Computed values

Within r²SCAN+rVV10, antipolar orthorhombic (Pbca) ZrO2 (clamped to the polar phase's (111) plane at -2% biaxial strain, in its own lowest orientation) is found to have an average Bader charge per Zr atom of 2.69 e and an average Bader charge per O atom of -1.34 e.